Calculated properties

crystal, method, remark, result
Nb3Pt deposited on c-BN(001), r2SCAN with HSE06 band edges, this method failed its lab check, φBn 3.62 eV; φBp 2.16 eV
AlxGa1−xN (x = 0.125)/AlxGa1−xN (x = 0.6875) heterostructure on GaN(0001), HSE06 with spin–orbit coupling, -, conduction band offset ΔEc (positive if lower in Al0.125Ga0.875N) 0.683 eV; computed energy gap of Al0.125Ga0.875N 3.466 eV; computed energy gap of Al0.6875Ga0.3125N 4.447 eV